First-principles data

formula & system & method & remark & preferred charge state in the p-type limit (Fermi level at the GaN VBM) [e] & stable defect charge state at E_F = E_C of GaN [e] \\
\hline
near-interface H_i at the GaN(0001)/Al2O3 interface & interface 1: amorphous Al2O3 on the (0001) Ga-terminated face of GaN, site 0.6 Å into the Al2O3, bonded to 1 O at q = +1, to 1 Al at q = -1 & HSE & one site in one model; shallow levels aren't counted; its depth differs with its charge & 1 & -1 \\
O vacancy near the interface of a SiO2 layer on the polar faces of GaN & depth 0.7 Å in a-SiO2 from interface 1 with the Ga face (0001) of GaN, site with 2 Ga and 1 Si neighbours & r²SCAN & one site in one model; shallow levels aren't counted & 2 & 0.00 \\